According to ωB97M-V/SMD//B3LYP-D4 with no outer waters, the aqueous conversion of [In(C2HO4)(H2O)5]²⁺ (octahedral, singlet, ligand bound by 1 carboxyl O, protonated at carboxyl O) to [In(C2HO4)(H2O)4]²⁺ (octahedral, singlet, ligand bound by 2 carboxyl O, protonated at carboxyl O) (balanced by liquid water; ligand, in any protonation state: oxalate) (remark: not checked against measurements) has a standard Gibbs energy change (ΔG°, 25 °C) of -0.6 kJ/mol. According to ωB97M-V/SMD//B3LYP-D4 with 12 explicit outer waters and a learned potential's vibrations, the aqueous conversion of [Bi(C2O4)2(H2O)4]⁻ (dodecahedral, singlet, ligand bound by 4 carboxyl O) to [Bi(C2O4)2(H2O)3]⁻ (capped trigonal prismatic, singlet, ligand bound by 4 carboxyl O) (balanced by liquid water; ligand, in any protonation state: oxalate) (remark: not checked against measurements; unsure by about 10 kJ/mol) has a standard Gibbs energy change (ΔG°, 25 °C) of 8.0 kJ/mol. According to PBE0-D3(BJ)/SMD//B3LYP-D4 with no outer waters, the aqueous conversion of [Hg(C5H7O2)(H2O)3]⁺ (roughly seesaw, singlet, ligand bound by 1 C) to [Hg(C5H7O2)(H2O)]⁺ (linear, singlet, ligand bound by 1 C) (balanced by liquid water; ligand, in any protonation state: acetylacetonate) (remark: not checked against measurements) has a standard Gibbs energy change (ΔG°, 25 °C) of -6.3 kJ/mol. According to LC-ωPBE-D3(BJ)/SMD//B3LYP-D4 with no outer waters, the aqueous conversion of [HgBr(H2O)4]⁺ (distorted square pyramidal, singlet) to [HgBr(H2O)3]⁺ (tetrahedral, singlet) (balancing H2O in the liquid state) (remark: not checked against measurements) has a standard Gibbs energy change (ΔG°, 25 °C) of -1.6 kJ/mol.